{"compound": "K2SnH6", "space_group": "P-3m1", "method": "LDA", "bulk modulus B [GPa]": 26}